compound	symmetry	system	functional	remark	result
Rh5Ni2	I4/mmm	V_Rh (q = 0) center (site 3 of 3), supercell of 35 atoms	GGA-PBEsol	doubtful	net spin moment of the cell 6.848 μB
Ba2LaRuO6	R-3	Pt_Ru center, site fraction 1/4	mTASK	not the ground state	net spin moment of the cell 8 μB; largest spin moment on one atom 2.197 μB
KTe3O6F	R-3	V_F (q = 0) center, supercell of 44 atoms	BEEF-vdW	-	net spin moment of the cell 0.999 μB; largest spin moment on one atom 0.083 μB
Rb2ThSnS4	P2/m	Sr_Rb center (site 2 of 2), site fraction 1/8	r2SCAN meta-GGA	doubtful	net spin moment of the cell 0.333 μB; largest spin moment on one atom 0.045 μB
SrRu2O6	P-31m	Os substituting for Ru, 1 in 6	GGA-PBEsol	-	net spin moment of the cell 0.002 μB; largest spin moment on one atom 0.986 μB
CuHgF5	P-1	Al substituting for Hg, 1 in 4	MN15	-	net spin moment of the cell 1 μB; largest spin moment on one atom 1.142 μB
Mg2GeSiN4	Pmn21	In substituting for Si, 1 in 4	CAM-B3LYP	-	net spin moment of the cell 1 μB; largest spin moment on one atom 0.640 μB
Fr2GeP2	Ibam	Nb_Ge center, with 25% niobium	r2SCAN meta-GGA	-	net spin moment of the cell 1 μB; largest spin moment on one atom 0.541 μB
CaInVF6	P312	Cu_i (q = 0) center, supercell of 27 atoms	HLE17	-	net spin moment of the cell 7 μB; largest spin moment on one atom 2.252 μB
ordered CdS0.8Se0.2	I-4	V_Cd (q = 0) center (next to 4 S), supercell of 30 atoms	r2SCAN+D3(BJ)	doubtful: the moment doesn't fit the electron count, so bands are partly filled on this k-mesh	net spin moment of the cell 1.763 μB; largest spin moment on one atom 0.202 μB
KNaAl2Si2	P4mm	neutral Al vacancy, 48-atom cell	DFT-LDA	doubtful	net spin moment of the cell 0.000 μB; largest spin moment on one atom 0.000 μB
BaAl2Ti2O8	P-3	Zn_Al center, site fraction 1/4	HLE16	-	net spin moment of the cell 1.002 μB; largest spin moment on one atom 0.235 μB
tetragonal KNbO3	-	Eu_K center, with 16.7% europium	GGA-PBEsol	doubtful	net spin moment of the cell 6.822 μB; largest spin moment on one atom 6.637 μB
HfSeH2	R3m	neutral H vacancy (site 1 of 2), 32-atom cell	r2SCAN meta-GGA	doubtful: the moment doesn't fit the electron count, so bands are partly filled on this k-mesh	net spin moment of the cell 0.778 μB; largest spin moment on one atom 0.055 μB
Ca2VN3	Cmc2_1	C_N center (4-fold site), site fraction 1/18	r2SCAN+D3(BJ)-ATM	-	net spin moment of the cell 1 μB; largest spin moment on one atom 0.384 μB
Mg2Nb2O7	P-1	Mg_Nb (q = 0) center (6-fold site), supercell of 44 atoms	r2SCAN meta-GGA	-	net spin moment of the cell 3 μB; largest spin moment on one atom 1.305 μB
Na2AgTlF6	R3	V_Na (q = 0) center (site 2 of 2), supercell of 30 atoms	PBEsol+D3	-	net spin moment of the cell 0.996 μB; largest spin moment on one atom 0.423 μB
ordered Cd0.75Hg0.25S	P1	Bi_S center (site 8 of 8), site fraction 1/16	HSE12	doubtful	net spin moment of the cell 1 μB; largest spin moment on one atom 0.290 μB
ordered In0.375Ga0.125Al0.5N	Pm	In_i (q = 0) center, supercell of 32 atoms	GGA-PBEsol	doubtful	net spin moment of the cell 0.330 μB; largest spin moment on one atom 0.023 μB
Mg2CdZnSe4	P3m1	Sb substituting for Cd, 1 in 4	GGA-PBEsol	doubtful: the moment doesn't fit the electron count, so bands are partly filled on this k-mesh	net spin moment of the cell 0.556 μB; largest spin moment on one atom 0.174 μB
ordered Hg0.5Zn0.5C2N2S2	P1	C_N (q = 0) center, supercell of 28 atoms	GGA-PBEsol	doubtful: it relaxed to a cell whose proportions differ from the given one's by over 8%	net spin moment of the cell 1 μB; largest spin moment on one atom 0.150 μB
OsO2Cl2	-	I_Cl center in a sheet, site fraction 1/8	DFT-LDA	doubtful	net spin moment of the cell 0.000 μB; largest spin moment on one atom 0.000 μB
GaAl3P3As	Pm	neutral Al-on-P antisite (next to 3 Al and 1 Ga), 32-atom cell	WC	doubtful: the moment doesn't fit the electron count, so bands are partly filled on this k-mesh	net spin moment of the cell 1.488 μB; largest spin moment on one atom 0.464 μB
Ba3NiGe2O8	P-3m1	F_O center (5-fold site), site fraction 1/16	GGA-PBEsol	-	net spin moment of the cell 3 μB; largest spin moment on one atom 1.351 μB